Calculated properties

Formula	Space group	Theory	Result
monoclinic PbGe$_{2}$Br$_{6}$	C2/m	HSE06	calculated E$_{g}$ (monolayer) 3.19 eV
monoclinic KCl$_{5}$	Cm	HSE06	calculated E$_{g}$ (monolayer) 4.20 eV
MgGa2H2F6	P-3m1	HSE06	calculated E$_{g}$ (monolayer) 8.25 eV
hexagonal GaS (gallium monosulfide)	P6$_{3}$/mmc	r²SCAN+rVV10	calculated E$_{g}$ (monolayer) 2.79 eV; calculated minimum vertical band gap of the free-standing layer 3.24 eV
monoclinic AlSe$_{2}$	C2/m	HSE06	calculated E$_{g}$ (monolayer) 1.85 eV
monoclinic Zn$_{2}$SeO$_{3}$Cl$_{2}$	P2$_{1}$/c	HSE06	calculated E$_{g}$ (monolayer) 5.93 eV
YPS4	C2/m	HSE06	calculated E$_{g}$ (monolayer) 2.85 eV
orthorhombic NbTl$_{2}$KO$_{4}$	Pmn2$_{1}$	HSE06	calculated E$_{g}$ (monolayer) 4.24 eV
orthorhombic InScTe$_{3}$	Cmc2$_{1}$	HSE06	calculated E$_{g}$ (monolayer) 1.25 eV
orthorhombic SiAsSe	Pnna	HSE06	calculated E$_{g}$ (monolayer) 3.00 eV
Y2OBr3	C2/m	HSE06	calculated E$_{g}$ (monolayer) 1.71 eV
monoclinic Sn$_{2}$CdBaF$_{8}$	P2/m	HSE06	calculated E$_{g}$ (monolayer) 5.53 eV
rhombohedral SnGe$_{6}$Te$_{8}$	R$\bar{3}$	HSE06	calculated E$_{g}$ (monolayer) 0.46 eV
PdSnS4	P2/m	r²SCAN+rVV10	calculated E$_{g}$ (monolayer) 1.01 eV; calculated minimum vertical band gap of the free-standing layer 1.33 eV; calculated single-layer band gap including spin-orbit interaction 1.01 eV
trigonal PuLi$_{2}$I$_{6}$	P$\bar{3}$1m	HSE06	calculated E$_{g}$ (monolayer) 1.50 eV
ThSe3	P21/m	HSE06	calculated E$_{g}$ (monolayer) 2.33 eV
trigonal AcTlI	P$\bar{3}$m1	HSE06	calculated E$_{g}$ (monolayer) 0.80 eV
Cd(OH)Br	P63mc	r²SCAN+rVV10	calculated E$_{g}$ (monolayer) 2.14 eV
monoclinic TaInSe$_{4}$	C2/m	HSE06	calculated E$_{g}$ (monolayer) 0.30 eV
monoclinic BiTeSe	C2/m	HSE06	calculated E$_{g}$ (monolayer) 1.45 eV
C22H18CuLu2N2O18	P-1	HSE06	calculated E$_{g}$ (monolayer) 4.01 eV
MnC10O2N8H8	#2	HSE06	calculated E$_{g}$ (monolayer) 2.60 eV
monoclinic RhInCl$_{6}$	C2	HSE06	calculated E$_{g}$ (monolayer) 3.82 eV
rhombohedral Zn$_{2}$P$_{2}$Se$_{6}$ (zinc phosphorus triselenide)	R$\bar{3}$	HSE06	calculated E$_{g}$ (monolayer) 2.43 eV